DFT results

We ran r2SCAN with HSE06 band edges on a magnesium dopant on a copper site in lisiguangite (BiCuPtS3) (at the chemical potential limit most favorable to the defect) (remark: further charges may be stable) and found that its defect formation energy with E_F halfway between the VBM and CBM is 0.48 eV.
We ran r2SCAN+rVV10 with HSE06 band edges on O on Te's site in BaCaTe4 (P4/nbm) (in the growth that favours it most) (remark: further charges may be stable) and found that its defect formation energy with E_F halfway between the VBM and CBM is 1.28 eV.
We ran r2SCAN with HSE06 band edges on a tin dopant on a carbon site in 4H-SiC (2b site at fractional coordinates 1/3, 2/3, 0.44, optimal growth conditions for forming this defect) and found that its defect formation energy with E_F halfway between the VBM and CBM is 7.91 eV.
We ran r2SCAN with HSE06 band edges on Cl on O's site in Lu2SiO5 (P21/c) (site 4e at 0.29 0.06 0.3, in the growth that favours it most) and found that its defect formation energy with E_F halfway between the VBM and CBM is 2.06 eV.
We ran r2SCAN with HSE06 band edges on a missing titanium atom in Ba3 O7 Ti2 (Fmm2) (at the chemical potential limit most favorable to the defect) (remark: further charges may be stable) and found that its defect formation energy with E_F halfway between the VBM and CBM is 2.34 eV.
When a lanthanum dopant on a barium site in Ag2 Ba1 Se4 Sn1 (I222) (at the chemical potential limit most favorable to the defect) is calculated with r2SCAN+rVV10 with HSE06 band edges (remark: further charges may be stable), the defect formation energy with E_F halfway between the VBM and CBM is 1.23 eV.
We ran r2SCAN with HSE06 band edges on a missing oxygen atom in Ag1 N1 O3 (R3c) (chemical potential limit: equilibrium with host decomposition phases) (remark: further charges may be stable) and found that its defect formation energy with E_F halfway between the VBM and CBM is 1.18 eV.
We ran r2SCAN+rVV10 with HSE06 band edges on a missing selenium atom in ordered Hg0.25Cd0.75Se (P-43m) (at the chemical potential limit most favorable to the defect) and found that its defect formation energy with E_F halfway between the VBM and CBM is 1.49 eV.